Computed values

Q: What does hybrid DFT (HSE06) give for Ca$_3$CdO$_4$ (Pmmm) (-0.5% biaxial strain in the (001) plane)?
A: The theoretical smallest direct gap is 4.262 eV.